{"compound": "LaAl3O6 (001)", "space_group": "C2/c", "system": "film 10.9 angstroms in thickness", "method": "DFT-PBEsol", "E_vac − E_CBM [eV]": 2.49}
{"compound": "TiTaSn4", "space_group": "I4/mcm", "system": "Hf_Ti, on 1 of 4 sublattice sites", "method": "MS0", "remark": "doubtful: it includes the strain energy of another functional's geometry", "ΔE_sub [eV]": 0.11}
{"compound": "YRuO4", "space_group": "P21/c", "system": "(001) surface, 3.6 Å film", "method": "PBEsol+DMFT", "long-time d-shell moment in the paramagnet (maximum over sites) [μB]": 0.811, "instantaneous d-shell moment (maximum over sites) [μB]": 1.616}
{"compound": "YPdAs", "space_group": "P63mc", "method": "DFT-r2SCAN", "length of lattice vector a [Å]": 4.307, "c lattice constant [Å]": 7.451, "D_calc [g/cm^3]": 7.497, "mean nearest-neighbour (NN) spacing [Å]": 2.675, "shortest nearest-neighbor distance [Å]": 2.510}
{"compound": "Mg6Pd2Zn", "space_group": "P-3m1", "system": "(11-20) surface, 9.2 Å film", "method": "HISS", "remark": "doubtful", "mean density of states in a window of roughly ±0.2 eV centred on EF [states/eV per atom]": 0.313}
{"compound": "BaCuAs (001)", "space_group": "P213", "system": "film 6.6 angstroms in thickness", "method": "DFT-HSE06", "computed Eg [eV]": 1.24}
{"compound": "Co2Ag3Cu (11-20)", "space_group": "P3m1", "system": "film 8.1 angstroms in thickness", "method": "DFT-PBEsol", "work function [eV]": 4.33}
{"compound": "Mg2Hg2ZnS5", "space_group": "Cm", "system": "neutral Vac_S (next to 1 Hg, 1 Mg and 2 Zn), 30 atoms per supercell, pure elements as reference", "method": "SCAN+rVV10", "energy of formation [eV]": 2.39}
{"compound": "Sc3Ge2", "space_group": "R-3", "system": "Ti substituting for Sc (13-fold site), 1 in 18", "method": "BEEF-vdW", "remark": "doubtful: it includes the strain energy of another functional's geometry", "ΔE_sub [eV]": 0.51}
{"compound": "Zr2V3Pt", "space_group": "P63/mmc", "system": "neutral antisite vanadium on the zirconium sublattice, 36-site supercell", "method": "DFT-HSE06", "mean density of states in a window of roughly ±0.4 eV centred on EF [states/eV per atom]": 0.614}
{"compound": "VMnRuZn (110)", "space_group": "F-43m", "system": "film 4.2 angstroms in thickness", "method": "DFT-r2SCAN", "remark": "doubtful", "work function [eV]": 4.65}
{"compound": "BeCdSn2As4", "space_group": "I-42m", "system": "Mg_Be, on 1 of 5 sublattice sites", "method": "DFT-PBEsol", "computed highest occupied to lowest unoccupied eigenvalue gap [eV]": 0.000}